First-principles data

crystal, case, method, remark, "infrared intensity (per cell, field normal to the surface) [km/mol]"
a-SiO2 with 4.1 surface OH sites per nm², "band of the bend of CH bonded to two C and Hf (the 2nd highest in wavenumber of 6 such; one mode per cell) at the reacting site before the step O-H* + (O)2Hf(C5H5)(NMe2)* → (O)3Hf(C5H5)* + HNMe2 (earlier: HfCp(NMe2)3 binds at O-H and loses NMe2 as HNMe2, then the grafted group loses NMe2 as HNMe2 to another O-H), in-plane cell area of 1.5 nm²", rev-vdW-DF2, "not checked against measurements; one small patch, and a learned potential made the glass", 0.0